Calculated properties

ordered K0.5Na0.5PbBr3 [R3] by r2SCAN+rVV10 → basal-plane hole effective mass 0.61 m_0, mh* along c 0.63 m_0